Calculated properties

## Li5NBr2 (Immm, no. 71), shear strain of +2.25% between the [010] and [100] directions
PET-OMat-S (machine-learned potential) results
lowest zone-center optical phonon frequency (negative if imaginary): 77.80 1/cm

## MgV2O6 (C2/m, no. 12), -1.6% (001) biaxial strain
DFT (r2SCAN) results
remark: doubtful: this method may have relaxed the cell to another structure than the given one
lowest zone-center optical phonon frequency (negative if imaginary): 111.6 1/cm
mean high-frequency relative permittivity: 3.925

## Ca4SnN4 (P-1), on the lattice of Ca4TiN4
DFT (r2SCAN) results
remark: without LO-TO splitting
highest phonon wavenumber at q = 0 (without LO–TO splitting): 681 1/cm

## Ti2N2O (Cmc2_1, no. 36)
hybrid DFT (HSE06) results
calculated Eg: 3.23 eV

## HfCu3S4 (P-43m, no. 215)
optB88-vdW results
formation energy per atom: -0.76 eV atom⁻¹

## LaNiGa5 (P4/mmm, no. 123)
hybrid DFT (HSE06) results
remark: without LO-TO splitting
highest phonon wavenumber at q = 0 (without LO–TO splitting): 220 1/cm

## TiRu2PtAl2 (Cmmm, no. 65)
optPBE-vdW results
mean atomic volume: 14.3 Å^3/atom

## Al2Se3 (Imm2, no. 44)
DFT (r2SCAN) results
calculated Eg: 2.01 eV
experiment: Al2Se3 (α): band gap 3.1 eV

## MnNb2O6 (C2/m)
DFT (r2SCAN) results
magnetization M: 0.56 μ_B/atom

## Cr2Zn (I4/mmm, no. 139), at the lattice parameters of Cr2Al
DFT-PBEsol results
density of states within about 0.2 eV of the Fermi energy: 0.836 states/eV per atom
average Fermi velocity: 2.129 10⁵ m/s

## GeSi3 (Pmma, no. 51), [100] axis strained uniaxially by +1%
hybrid DFT (HSE06) results
calculated lowest direct bandgap: 1.059 eV

## Cr2Se3 (R-3c, no. 167)
rSCAN results
remark: doubtful: it includes the strain energy of another functional's geometry
formation energy per atom: -0.80 eV atom⁻¹
experiment: Cr2Se3 (γ): formation enthalpy -246.7 kJ/mol (298.15 K, from Gibbs energy at 453 K and calorimetric entropies, electrochemical cell)

## NaRb2TlCl6 (R-3, no. 148)
DFT-PBEsol results
remark: without LO-TO splitting
highest phonon wavenumber at q = 0 (without LO–TO splitting): 260 1/cm

## TiHf3S5Se3 (P3m1, no. 156)
rVV10 results
G_Hill: 20.34 GPa
modulus of elasticity (Hill average): 51.65 GPa
elastic modulus C11: 121.3 GPa
elastic modulus C12: 26.28 GPa
elastic modulus C13: 11.91 GPa
elastic modulus C33: 41.73 GPa

## Mo4Ni3 (P6/mmm, no. 191)
EAM (force field) results
bulk modulus B: 168 GPa

## La3YSc2Se3S3 (Cm, no. 8), at the lattice parameters of La3YLu2Se3S3
DFT (r2SCAN) results
density of states within about 0.4 eV of the Fermi energy: 0.489 states/eV per atom

## TaPd5 (C2/m, no. 12)
MACE-MPA-0 (machine-learned potential) results
remark: without LO-TO splitting
highest phonon wavenumber at q = 0 (without LO–TO splitting): 197 1/cm

## LiTaOsSn (F-43m, no. 216)
DFT (r2SCAN) results
conduction-band effective mass: 0.42 m_e

## FeNi2Te4 (C2/m, no. 12), +3% biaxial strain in (001), no Poisson relaxation
CHGNet 0.3.0 (machine-learned potential) results
energy difference ΔE with respect to the unstrained lattice: 13.94 meV/atom
average in-plane stress (tensile positive): 3.155 GPa

## Hf2ThO3I6 (Cm, no. 8)
r2SCAN+D3(BJ) results
formation energy per atom: -2.23 eV atom⁻¹

## In3GaP3As (Cm, no. 8), +1.2% (001) biaxial strain
DFT-PBEsol results
calculated Eg: 0.24 eV

## CaRhO6I (P312)
DFT-PBEsol results
remark: without LO-TO splitting
highest phonon wavenumber at q = 0 (without LO–TO splitting): 655 1/cm

## Ta3C2P (P6_3/mmc, no. 194)
DFT-PBEsol results
mean atomic volume: 12.4 Å^3/atom

## HfTaV4 (F-43m, no. 216)
HISS+SOC results
calculated Eg: 0.00 eV